crystal, symmetry, system, method, remark, CBM effective mass [m_0]
CoMn2TiO6, R3, -, HSE, doubtful, 2.87
Pb4Sb6S13, #1, under 1.5 GPa pressure, r2SCAN+rVV10, -, 0.32
Hf2GeSiO8, P-4m2, -, WC, -, 0.58
zirconium tin platinum selenide Zr2Sn2PtSe10, #156, -, r2SCAN+rVV10, doubtful: the gap is so narrow that the bands may be inverted, 0.43
vacancy-ordered double perovskite rubidium hexachloroplatinate, -, "+1% equibiaxial strain in (001), other strain components zero", GGA-PBEsol, doubtful, 0.72
Ba6MoWO12, R-3, +2% biaxial strain in the (10-10) plane, r²SCAN, doubtful, 1.67
AsNO, #24, fixed PNO cell, GGA-PBEsol, -, 0.40
Hg2Mg3Se5, R3m, -, PBEsol+D3, -, 0.06